DFT results

- AlTiN2 in No. 141, vacancy-assisted Co migration, ordered alloy, substitutional on the N site, paired with a N vacancy: RPBE on r2SCAN geometries (remark: the same calculation in r2SCAN missed its lab check; a lower path may be missing) activation energy of diffusion at a fixed vacancy concentration 2.13 eV
- Σ3 [1-10] (77-2)/(1 1 10) asymmetrical tilt grain boundary in bcc molybdenum: RPBE (remark: not checked against measurements) work of separation 4.45 J/m²
- gas-phase dissociation V(O)Me → VMe + O: CCSD(T)//ωB97X-D3(BJ) (remark: not checked against measurements; some of this molecule's thresholds have a large triples correction) bond dissociation energy at 0 K 6.73 eV
- wurtzite AlN in P63mc, Ti on Al's site, charge +1, no free-carrier scattering, 1e20 defects/cm³: HSE06 (partly with r2SCAN force constants) + T-matrix and Boltzmann transport (remark: the same calculation in r2SCAN missed its lab check on dopants that give free carriers; the defect's scattering is probably a little low) mean phonon-defect scattering rate from the force-constant change alone (2 THz) 0.14 ns⁻¹, mean phonon-defect scattering rate from the force-constant change alone (3 THz) 0.67 ns⁻¹, mean phonon-defect scattering rate from the force-constant change alone (4 THz) 1.9 ns⁻¹, mean phonon-defect scattering rate from the force-constant change alone (6 THz) 9.5 ns⁻¹, mean phonon-defect scattering rate from the force-constant change alone (8 THz) 25 ns⁻¹, mean phonon-defect scattering rate from the force-constant change alone (12 THz) 18 ns⁻¹
- amorphous mixed oxide of indium, gallium and zinc in the atomic proportions 3:1:1, O atom (bonded to 2 In, 1 Ga and 1 Zn; 3.86 Å from the defect) at an O vacancy (charge 0; the missing O was bonded to 3 In; nearest metals In at 1.9 Å, In at 1.9 Å, In at 2.0 Å, Ga at 3.5 Å and In at 3.8 Å): r²SCAN (remark: not checked against measurements; a learned potential made the glass; with the core hole its sign may differ) initial-state O 1s binding-energy shift (relative to its element's mean in the defect-free film) 0.21 eV, initial-state O 1s binding-energy shift (relative to the same atom without the defect) -0.03 eV
- BAs in No. 216, substitutional Tl solute on the B site at a coherent (111) twin boundary, rotational twin, 0 charge state, energy at its bulk site set to zero: r2SCAN (VASP) (remark: not checked against measurements) site energy (1.1 Å from the fault's middle towards the anion face, in hexagonal stacking) -0.194 eV, site energy (1.7 Å from the fault's middle towards the cation face, in cubic stacking) -0.119 eV, site energy (3.8 Å from the fault's middle towards the anion face, in cubic stacking) 0.044 eV, site energy (4.5 Å from the fault's middle towards the cation face, in cubic stacking) 0.008 eV, site energy (6.6 Å from the fault's middle towards the anion face, in cubic stacking) 0.001 eV
- organosilicate glass (SiCOH) with two methyl groups to three Si (modelled as Si27C18O45H54), reaction Si-CH3 + NH3 → Si-NH2 + CH4 of one molecule with one Si-CH3 bond, at one 1.83 Å bond picked as typical, with the attacked Si bonded to 3 O and 1 C, and the leaving C to 3 H and 1 Si at angles of 108°, 111° and 113° to the bond: PBE0-D3(BJ) on r2SCAN+rVV10 geometries (remark: not checked against measurements; the glass is a bond-switching model) energy of the molecule beside the bond before it reacts (relative to the free gas and the empty glass) -0.24 eV
- α-cristobalite SiO2(101) with 4.9 single silanols per nm², reaction O-MoOCl3* + H2O + H2O → O-MoOCl2(OH)* + HCl + H2O (co-reactant's ligand exchange; following O-H* + MoOCl4 → O-MoOCl3* + HCl; the grafted Mo is bonded to one O of the surface), 1.63 nm² cell: HSE06-D3(BJ)//r2SCAN+rVV10 (remark: not checked against measurements) co-adsorption energy of both molecules before reaction (negative if bound) -1.38 eV, reaction energy (from the separated reactants to the separated products) 0.32 eV, reaction energy (from the separated reactants to the separated products, at the best site found) -0.04 eV
- La:HfO2 (polar Pca2_1, 12.5% cation substitution, dopants clustered on adjacent sites, compensating vacancies on 3.12% of O sites), 0 GPa, relaxed Hf28La4O62 supercell, single domain, 1-axis on the long axis, 3-axis on the polarization vector as defined from cubic fluorite: r2SCAN+rVV10 (remark: not checked against measurements; the polar phase is strongly distorted; functionals disagree widely) piezoelectric constant e33 -1.00 C/m²
- Al(111) + 3.6 H nm⁻² (terrace), etch step *AlH2 + *H → AlH3(g) (the Al is an adatom, and takes H from the terrace), 1.10 nm² slab cell: rev-vdW-DF2//r2SCAN+rVV10 (remark: not checked against measurements; a higher saddle may lie on the way; the saddle may be that of another motion) activation barrier -0.02 eV, reverse barrier (from the adsorbed products) 0.42 eV, overall barrier (largest rise from any state to a later one, desorption included) 1.08 eV
- zircon (ZrSiO4), V_O, charge -1, spin 1/2, about Cs symmetry, nucleus: Si with 3 O at 1.68 to 1.69 Å, 3.25 Å from the atom with the most spin: DD-PBE0 on HSE06 geometries net spin on the atom (in its Voronoi cell) 0.026 electrons
- bare W(110), O atom (in ClMoO2; bonded to Mo, and to 2 W of the surface) of the adsorbed product of the step MoO2Cl2 → MoO2Cl* + Cl*, coverage 0.88 per nm²: r2SCAN ΔSCF on r2SCAN+rVV10 geometries (remark: not checked against measurements; the product may have lower forms) core-level O 1s binding-energy shift (relative to O bonded to Mo in gaseous MoO2Cl2, after adding the adsorbate-free surface's work function) -2.88 eV, initial-state part of the O 1s shift (relative to O bonded to Mo in gaseous MoO2Cl2, after adding the adsorbate-free surface's work function) -0.02 eV, final-state (screening) part of the O 1s shift (relative to O bonded to Mo in gaseous MoO2Cl2, after adding the adsorbate-free surface's work function) -2.86 eV